According to rev-vdW-DF2, splitting of Rh(CH2CHCH)(CO)2* into co-products Rh(CO)2* and CH2CHCH* on the (100) face of rhodium (remark: this method puts whole depositions too far uphill) has a ΔrE for separately adsorbed species of -0.27 eV.